## K2NiC4N4 (P21/c, monoclinic)
r²SCANh results
calculated band-gap energy: 4.4 eV

## In3YSe6 (R3, rhombohedral)
DFT-r2SCAN results
net magnetic moment μ: 0.0 μB/atom

## SnGa2MgN4 (Pc, monoclinic)
DFT-HSE06 results
calculated lowest direct bandgap: 2.58 eV
calculated band-gap energy (incl. SOC): 2.58 eV
ρ: 5.61 g/cm3
energy above the lowest-energy combination of other phases: 13 meV/atom

## SrBr2 (Pa-3, cubic)
r²SCAN+rVV10 results
ΔHf: -2.4 eV atom⁻¹
lab value: SrBr2 (P4/n): formation enthalpy -717.6 kJ/mol (298 K)

## PaHoO4 (I41/amd, tetragonal)
DFT-HSE06 results
remark: 4f levels left out
calculated lowest direct bandgap: 4.68 eV

## Ga3AsS3 (Pc, monoclinic), carriers: holes
DFT-HSE06 results
HSE06 hole effective mass along the lightest direction: 0.43 m0
mh* in the heaviest direction (HSE06): 7.61 m0
assured DOS mass md* for holes from HSE06: 1.23 m0
valence-band Nv*K* at the HSE06 level: 1.8
assured HSE06 complexity factor for holes: 1.7
HSE06 minimum direct VB1–VB2 splitting near the VBM: 0.12 eV

## SiS2 (C2/c, monoclinic)
the study of doping limits (r²SCAN+rVV10, against HSE06's band edges) results
lowest Fermi level attainable by p-type doping, referenced to the VBM: -0.56 eV
EC − EF at the n-type doping limit: -0.89 eV
larger of the doping-limit offsets EC − E_lim(n) and E_lim(p) − EV: -0.56 eV

## CdMg2P2 (I-42d, tetragonal)
DFT-r2SCAN results
atomic volume: 23 Å³ per atom